DFT results

formula & case & theory & remark & result \\
\hline
α-cristobalite SiO$_2$(101) (Si-H coverage 4.9 nm⁻²) & reaction Si-H* + Hf(MeCp)2Me(OMe) → Si-Hf(MeCp)2(OMe)* + CH4 (Hf(MeCp)2Me(OMe) = methoxo(methyl)bis(methylcyclopentadienyl)hafnium), slab cell with a surface area of 1.63 nm² & r²SCAN+rVV10 & not checked against measurements & reaction energy (from the separated reactants to the adsorbed products) -0.95 eV; reaction energy (from the separated reactants to the separated products) -0.79 eV; desorption energy of the gaseous product 0.17 eV \\
a-HfO$_2$ with an OH site density of 6.7 sites/nm² & HfCl4 adsorbed on a full inhibitor layer of 1,2,4-triazole (bound by triazole + OH* → C2H2N3* + H2O; 4.2 per nm²), less one molecule per cell,, slab cell with a surface area of 1.19 nm² & transition-state theory on optB88-vdW//r²SCAN+rVV10 & not checked against measurements; one patch of a glass that a learned potential made; the adsorbed precursor has a lower state, perhaps behind a barrier; with estimated vibrations & Arrhenius activation energy of molecular desorption (250 °C) 1.40 eV; log10 of the rate constant of molecular desorption in s⁻¹ (150 °C) 0.8; log10 of the rate constant of molecular desorption in s⁻¹ (250 °C) 4.0; log10 of the rate constant of molecular desorption in s⁻¹ (350 °C) 6.2 \\
amorphous MoO$_3$ with 4.1 OH/nm² (model of the native oxide on Mo) & bis(ethylcyclopentadienyl)ruthenium adsorbed on a full inhibitor layer of acetic acid (bound by AcOH + OH* → C2H3O2* + H2O; 4.1 per nm²), less one molecule per cell,, slab cell with a surface area of 1.46 nm² & optB88-vdW//r²SCAN+rVV10 & not checked against measurements; a structure isn't fully relaxed; one patch of a glass that a learned potential made; the reference layer relaxed to a lower form & molecular adsorption energy (negative if bound) -1.01 eV \\
TiN(100) (clean surface) & (1,3-cyclohexadiene)(p-cymene)ruthenium adsorbed on a full inhibitor layer of bis(dimethylamino)dimethylsilane (bound by SiMe2(NMe2)2 → SiC4H12N* + C2H6N*; 1.1 per nm²), less one molecule per cell,, slab cell with a surface area of 1.78 nm² & r²SCAN+rVV10 & - & shortest distance from the molecule's H to the surface's Ti 2.42 Å; height of the precursor's Ru above the undisturbed layer's top heavy atom 1.4 Å; net Bader charge of the adsorbed molecule -0.10 e \\
Si(100)-2×1:Cl, with a single Cl on every dimer atom & reaction Cl* + Hf(MeCp)2Me(OMe) → Me* + Hf(MeCp)2Cl(OMe) (Hf(MeCp)2Me(OMe) = methoxo(methyl)bis(methylcyclopentadienyl)hafnium), slab cell with a surface area of 1.18 nm² & optB88-vdW//r²SCAN+rVV10 & r2SCAN+rVV10 missed its lab check on barriers; a lower path may exist; the saddle covers only part of the step & activation barrier (from the adsorbed state) 0.64 eV; transition-state energy (relative to the separated reactants) -0.20 eV \\
a-Al$_2$O$_3$ with an OH site density of 7.2 sites/nm² & reaction O-H* + Ru(acac)2(CO)2 → O-Ru(acac)(CO)2* + Hacac (Ru(acac)2(CO)2 = bis(acetylacetonato)dicarbonylruthenium), surface cell area 2.22 nm², p = 10 Pa & transition-state theory on optB88-vdW//r²SCAN+rVV10 & r2SCAN+rVV10 missed its lab check on sticking probabilities; one patch of a glass that a learned potential made; the slab has a lower form & Arrhenius activation energy of the reaction from the adsorbed state (250 °C) 1.73 eV; log10 of the rate constant of the reaction from the adsorbed state in s⁻¹ (250 °C) -2.5; log10 of the reverse rate constant in s⁻¹ (250 °C) 5.3; log10 of the reaction probability per collision (250 °C) -9.5 \\
Si0.5Ge0.5(100)-(2×1), with one H on each dimer atom & (tert-butyl)phosphine adsorbed, 1.22 nm² cell, gas at 10 Pa & transition-state theory on r²SCAN+rVV10 & not checked against measurements; one random arrangement of the alloy & log10 of the equilibrium fractional coverage by the intact molecule, ignoring reactions (250 °C) -9.4 \\
bare Ru(0001) & reaction CoCp2 → C10H9Co* + H* (by C-H scission; CoCp2 = bis(cyclopentadienyl)cobalt) at a full inhibitor layer of aniline (bound by aniline → C6H6N* + ½ H2; 1.9 per nm²), less one molecule per cell,, 1.57 nm² cell & r²SCAN+rVV10 & not checked against measurements & transition-state energy (relative to the separated reactants) -1.23 eV; activation barrier (from the adsorbed state) 0.34 eV; shift of the transition-state energy by the inhibitor (inhibited less uninhibited surface, each at its best site) 0.38 eV; reaction energy (from the separated reactants to the adsorbed products) -2.15 eV \\
clean (110) facet of W & reaction MoO2Cl2 → MoO2Cl2* (between the inhibitors) at a full inhibitor layer of butanethiol (bound by BuSH → C4H9S* + ½ H2; 6.1 per nm²), less one molecule per cell,, surface cell area 1.48 nm², p = 10 Pa & transition-state theory on rev-vdW-DF2//r²SCAN+rVV10 & not checked against measurements; from a constrained structure, not a true saddle; the inhibitors move aside, over an unknown barrier; the reference layer relaxed to a lower form; the top may be a constrained point on the way into the layer; with estimated vibrations & log10 of the reaction probability per collision (400 °C) -1.9 \\
bare Cu(111) & tetrakis(dimethylamido)hafnium adsorbed on a full inhibitor layer of isopropanol (bound by iPrOH → C3H7O* + ½ H2; 3.4 per nm²), less one molecule per cell,, 1.48 nm² cell & rev-vdW-DF2//r²SCAN+rVV10 & not checked against measurements & molecular adsorption energy (negative if bound) -0.77 eV \\
bare Mo(110) & reaction MoF6 → MoF4* + F* + F* at a full inhibitor layer of (dimethylamino)trimethylsilane (bound by SiMe3(NMe2) → SiC5H14N* + ½ H2; 2.0 per nm²), 1.54 nm² cell & r²SCAN+rVV10 & other bonds change too; the inhibitors move aside, over an unknown barrier & Bader charge of the reacting F atom at the transition state -0.74 e \\
β-Si3N4(0001) with 6.0 OH and 6.0 NH per nm², carrying the product of Mo(cht)(CO)3 → Mo(cht)(CO)2* + CO & reaction Mo(cht)(CO)2* + H2 → Mo(cht)(CO)2(H2) (which leaves the surface), surface cell area 1.50 nm², p = 10 Pa & transition-state theory on optB88-vdW//r²SCAN+rVV10 & not checked against measurements; the precursor's own reaction is doubtful; the slab has a lower form & log10 of the net rate per site in s⁻¹, ignoring competing reactions (150 °C) -4.0; log10 of the net rate per site in s⁻¹, ignoring competing reactions (250 °C) -2.5; log10 of the net rate per site in s⁻¹, ignoring competing reactions (350 °C) -1.5; log10 of the net rate per site in s⁻¹, ignoring competing reactions (450 °C) -0.7 \\
disordered RuO2 layer on Ru(0001), with 3.8 OH per nm² (a model of ruthenium's native oxide), carrying the product of O-H* + MoO2Br2 → O-MoO2Br* + HBr & H2 adsorbed, slab cell with a surface area of 1.57 nm² & transition-state theory on optB88-vdW//r²SCAN+rVV10 & not checked against measurements; its electronic state is in doubt; one patch of a glass that a learned potential made & Arrhenius activation energy of molecular desorption (250 °C) 0.02 eV; log10 of the rate constant of molecular desorption in s⁻¹ (150 °C) 12.5; log10 of the rate constant of molecular desorption in s⁻¹ (250 °C) 12.6; log10 of the rate constant of molecular desorption in s⁻¹ (350 °C) 12.6; log10 of the rate constant of molecular desorption in s⁻¹ (450 °C) 12.6 \\
clean (0001) facet of Co & reaction C2H3O2* + H2 → AcOH + H* at a full inhibitor layer of acetic acid (bound by AcOH → C2H3O2* + ½ H2; 6.8 per nm²), surface cell area 1.47 nm², p = 10 Pa & transition-state theory on optB88-vdW//r²SCAN+rVV10 & r2SCAN+rVV10 missed its lab check on layers' densities and losses; includes a rearrangement of the surface & Arrhenius activation energy of the reaction from the adsorbed state (250 °C) 0.15 eV; log10 of the rate constant of the reaction from the adsorbed state in s⁻¹ (250 °C) 11.6 \\
clean (111) facet of Pt & reaction [C4H7O]* + Hf(NMe2)4 → NMe2* + [C4H7O]Hf(NMe2)3* (Hf(NMe2)4 = tetrakis(dimethylamido)hafnium) at a full inhibitor layer of butanal (bound by butanal → C4H7O* + ½ H2; 5.4 per nm²), slab cell with a surface area of 1.67 nm² & r²SCAN+rVV10 & not checked against measurements; a structure isn't fully relaxed; from a constrained structure, not a true saddle; the reference layer relaxed to a lower form & transition-state energy (relative to the separated reactants) 2.34 eV; activation barrier (from the adsorbed state) 2.97 eV \\
hydroxylated m-ZrO$_2$($\bar{1}$11) surface (4.5 bridging OH/nm²) & reaction O-[C5H13O2Si]* + MoCl5 → O-MoCl4* + [C5H13O2Si]Cl* at a full inhibitor layer of trimethoxy(propyl)silane (bound by Si(nPr)(OMe)3 + H* → SiC5H13O2* + CH4O; 2.3 per nm²), less one molecule per cell,, slab cell with a surface area of 1.33 nm² & HSE06-D3(BJ)//r²SCAN+rVV10 & not checked against measurements; an unconfirmed saddle; other bonds change too & transition-state energy (relative to the separated reactants) -1.03 eV; activation barrier (from the adsorbed state) 0.86 eV \\
amorphous Ta2O5 with 4.7 OH per nm², carrying the product of Mo(cht)(CO)3 → Mo(cht)(CO)2* + CO & reaction Mo(cht)(CO)2* + H2 → MoH(CO)2(cht·H)* (with further changes of bonds), 1.27 nm² cell, gas at 10 Pa & transition-state theory on HSE06-D3(BJ)//r²SCAN+rVV10 & not checked against measurements; a higher saddle may lie on the way; one patch of a glass that a learned potential made; other bonds change too; the slab has a lower form & log10 of the rate constant of the reaction from the adsorbed state in s⁻¹ (250 °C) -2.9 \\